Simulation summary

1. NiAg₂Cu₄(112̄0) (space group R3m), 4.0 Å film: WC theoretical energy band gap 0.00 eV